Computed values

Experimentally, Na2SO4 (orthorhombic, Fddd) has a refractive index of 1.484. Experimentally, Na2SO4 (thenardite, Fddd) has a size of the birefringence of 0.013. We ran r²SCAN, of the electrons alone, at long wavelengths on tetragonal Na<sub>2</sub>SO<sub>4</sub> (space group I-4, #82) and found that its index of refraction is 1.440 and its optical birefringence is 0.006.

Experiment gives SrZrO3 (Pnma) a thermal conductivity of 0.0226 W/(cm K), or 2.26 W/(m K) (ceramic, 298.2 K, 88% dense). When orthorhombic SrZrO<sub>3</sub> (space group Pnma, #62) is calculated with Boltzmann equation in r²SCAN, the coherence fraction κ<sub>C</sub>/(κ<sub>P</sub> + κ<sub>C</sub>) at 300 K from r2SCAN BTE calculations is 15 %, the mean κ<sub>lat</sub> at T = 300 K obtained by solving the phonon Boltzmann equation with r2SCAN force constants is 3.84 W m⁻¹ K⁻¹, the lattice thermal conductivity anisotropy ratio κ<sub>max</sub>/κ<sub>min</sub> at 300 K (BTE, r2SCAN) is 1.07, the minimum principal component of κ<sub>ph</sub>(300 K) from the BTE at the r²SCAN level is 3.72 W m⁻¹ K⁻¹, the mean fractional phonon linewidth at T = 300 K from r²SCAN Boltzmann transport calculations is 3.1 % and the r2SCAN lattice thermal conductivity at 300 K for a grain size of 20 nm is 2.2 W m⁻¹ K⁻¹.